DFT results

Crystal & Functional & Result \\
\hline
cyclo[CH(SiCl)CHCHCHCH](ads) on CoSi$_{2}$(111), Si-terminated & rev-vdW-DF2 & d$_{min}$(Si–Co), adsorbate Si to surface Co 2.25 Å; shortest Si_ads–Si_surf distance 2.29 Å; d$_{min}$(C–Si), adsorbate C to surface Si 2.02 Å; d(Cl–Si) in the adsorbate 2.09 Å; d(Si–C) in the adsorbate 1.90 Å; largest C-C bond length inside the adsorbate 1.56 Å \\
SiHF on Co/Si-terminated CoSi(100) & rev-vdW-DF2 & d$_{min}$(Si–Co), adsorbate Si to surface Co 2.19 Å; shortest Si_ads–Si_surf distance 2.31 Å; d$_{min}$(H–Co), adsorbate H to surface Co 1.59 Å; d(F–Si) in the adsorbate 1.60 Å; d(Si–H) in the adsorbate 1.76 Å \\